Computed values

Compound  Symmetry  Case  Functional  Remark  Result
KCuHgSiTe4  P31  -  HSE06  -  calculated least direct gap 1.18 eV
Se11S  C2  -  r2SCAN+rVV10  -  density 4.68 g/cm³; energy above competing phases 9 meV/atom; cohesive energy 2.72 eV/atom
ordered W0.5Mo0.5S2  P-6m2  temperature: 300, mass of: W, mass: 96.0  Boltzmann equation in r2SCAN+rVV10, with W's mass set to 96  -  mean lattice thermal conductivity at 300 K by the Boltzmann equation in r2SCAN, with one element's mass changed 79.54 W/(m K); lattice thermal conductivity in its best direction at 300 K by the Boltzmann equation in r2SCAN, with one element's mass changed 117.59 W/(m K); lattice thermal conductivity in its worst direction at 300 K by the Boltzmann equation in r2SCAN, with one element's mass changed 3.45 W/(m K); ratio of the best direction's lattice thermal conductivity to the worst's at 300 K by the Boltzmann equation in r2SCAN, with one element's mass changed 34.10; mean lattice thermal conductivity with one isotope of each element at 300 K by the Boltzmann equation in r2SCAN, with one element's mass changed 88.66 W/(m K); mean width of the phonons, as a share of their frequency, at 300 K by the Boltzmann equation in r2SCAN, with one element's mass changed 0.19 %
MgTe2  Pnnm  temperature: 900, bands: hse06, carriers: electrons, doping: 19  AMSET without the carriers' screening of phonons (r2SCAN's bands fitted to HSE06's, with spin-orbit coupling)  -  share of polar phonons in the pure crystal's scattering of electrons at 900 K 84 %; rate at which polar phonons scatter electrons in the pure crystal at 900 K 197.2 per ps; conductivity with 10¹⁹ electrons per cm³ at 900 K by AMSET 20 S/cm; Seebeck coefficient with 10¹⁹ electrons per cm³ at 900 K by AMSET -490 μV/K
inverse trirutile V2WO6  -  double counting: following, bands: r2scan, kelvin: 600, wavelength: 633  r2SCAN+DMFT at 600 K with no U on the anions, paramagnetic, at long wavelengths  -  long-wave refractive index by DMFT 3.13
Ba2Ga2GeP2N8  Pmn21  -  r2SCAN+rVV10  -  volume 13.5 Å³ per atom
Ba11CdTe4O24  I41/a  temperature: 300  r2SCAN+rVV10  -  lattice thermal conductivity along c at 300 K by the Boltzmann equation in r2SCAN 1.06 W/(m K)
ordered Ba0.25Sr1.75GaNbO6  P3m1  (01-11) facet  r²SCAN  perhaps lowered by a distortion  surface energy 1.24 J/m²
Zn2InOF5  Pmn21  -  r2SCAN+rVV10  -  volume 12.2 Å³ per atom
half-Heusler titanium cobalt antimonide  F-43m  -  G0W0 with spin-orbit coupling  -  calculated band gap 1.31 eV
GeSi2O6  C2  -  evGW0 from r2SCAN  -  least direct gap by evGW0 8.48 eV
GeW2O6  C2/c  -  r2SCAN+U  -  volume 12.3 Å³ per atom
BaCd2As2  Pnma  wavelength: 940, thickness: 600, diameter: 5, bias: 1.2, gap: HSE06, bands: hse06  a photodiode's simulation (drift-diffusion, with HSE06's gap and carriers and r2SCAN's spectrum)  -  photodiode bandwidth 44.44 GHz; quantum efficiency at 940 nm 97 %; bandwidth-efficiency product 43.05 GHz; saturation current density 20411.4 A/cm²
ErSi (erbium monosilicide)  Pnma  -  r2SCAN+rVV10  -  spin polarisation of the current, negative for the minority spin 0.00 %; root-mean-square Fermi velocity 5.29 10⁵ m/s; lowest plasma frequency of any direction 2.46 eV; resistivity times mean free path 18.2 10⁻¹⁶ Ω m²; resistivity times mean free path, along the best axis 9.1 10⁻¹⁶ Ω m²; resistivity times mean free path, along the worst axis 40.8 10⁻¹⁶ Ω m²
Sc3PS2  Immm  -  r²SCAN  -  magnetic moment 0.00 μB per atom
Lu3GaSe2  Immm  -  r²SCAN  -  phonon-limited resistivity at 300 K along the best direction in r2SCAN 19.80 μΩ cm; ratio of the highest to the lowest resistivity by direction in r2SCAN 1.65; phonon-limited resistivity at 77 K by Ziman's formula in r2SCAN 4.18 μΩ cm; rise of the phonon-limited resistivity with temperature at 300 K in r2SCAN 0.355 % per K; Drude lifetime of the electrons at 300 K 23.4 fs; plasma energy in r2SCAN 2.95 eV
Ru2GaP  P21  -  r²SCAN  -  magnetic moment 0.00 μB per atom
AlOF  R3m  -  r2SCAN+rVV10  -  bulk modulus 74 GPa
BaNd2MnSeS4  C2/m  -  HSE06  4f levels left out  calculated least direct gap 1.98 eV
TlAgTe2  I-42d  -  r2SCAN+rVV10  -  magnetic moment 0.00 μB per atom
HfMo2O8 (hafnium molybdate)  P213  -  r2SCAN+rVV10  -  density 4.35 g/cm³; energy above competing phases 38 meV/atom; cohesive energy 6.31 eV/atom
Sr4Ti4N7  P-42m  -  r²SCAN  -  density 4.55 g/cm³; energy above competing phases 70 meV/atom; cohesive energy 5.44 eV/atom; states at Fermi level 0.12 per eV per atom
Cs2NaP3O6S3  P213  (111) facet  r²SCAN  -  surface energy 0.17 J/m²
BiHfSbO4S  P21/c  -  r2SCAN+rVV10  -  magnetic moment 0.00 μB per atom